- beta-PtO$_2$ in Pnnm: r²SCAN+U volume 10.7 Å³/atom